| compound | symmetry | system | theory | remark | net spin magnetic moment per cell [μB] | max. atomic spin moment m_s [μB] |
|---|---|---|---|---|---|---|
| strontium titanium oxide | Pm, no. 6 | substitutional Fe impurity at the Ti site, 1 in 6 | DFT-PBE | doubtful | 2 | 1.709 |
| ordered Mg0.25Zn0.75O | P3m1, no. 156 | substitutional In impurity at the Zn site (site 2 of 3), 16.7% In | DFT-PBEsol | doubtful | 0.140 | 0.035 |
| titanium orthosilicate | Cmmm, no. 65 | neutral Si vacancy, 24-atom cell | DFT-PBE | - | 3.938 | 0.805 |
| Ga4PN3 | P-43m, no. 215 | substitutional Si impurity at the N site, 1 in 12 | DFT-PBE | doubtful: the moment doesn't fit the electron count, so bands are partly filled on this k-mesh | 0.625 | 0.107 |
| HfSnGe2O8 | C222, no. 21 | neutral Ge vacancy, 36-atom cell | TPSS | - | 4 | 0.583 |
| silver hydrogen fluoride | R-3m, no. 166 | neutral F vacancy, 52-atom cell | DFT-PBE | - | 1 | 0.066 |
| CdSiN2 | R3m, no. 160 | substitutional Cu impurity at the Cd site, 1 in 7 | r2SCAN+rVV10 | - | 1.073 | 0.395 |
| γ-silicon nitride | - | neutral N vacancy, 28-atom cell | DFT-r2SCAN | doubtful | 0.500 | 0.103 |
| Hf2Si3C5 | P3m1 | P substituting for C (site 5 of 5), 1 in 15 | DFT-PBE | doubtful: the moment doesn't fit the electron count, so bands are partly filled on this k-mesh | 0.842 | 0.173 |
| SnGe2SiO8 | C2, no. 5 | substitutional Bi impurity at the Ge site, 1 in 4 | DFT-PBE | - | 1 | 0.287 |
| KPd2O3 (potassium palladium oxide) | R-3m, no. 166 | substitutional Sr impurity at the K site, 1 in 8 | revPBE | doubtful: a missing or small moment may come from starting with too little spin, or none | 0.000 | 0.000 |
| In3Ga4AlN8 (indium gallium aluminum nitride) | Pm, no. 6 | substitutional C impurity at the N site (site 4 of 8), 12.5% C | DFT-r2SCAN | doubtful | 0.268 | 0.095 |